Computed values

crystal & space group & method & ΔH$_{f}$ [eV atom⁻¹] \\
\hline
monoclinic B$_{13}$N$_{2}$ & C2/m & r2SCAN & -0.26 \\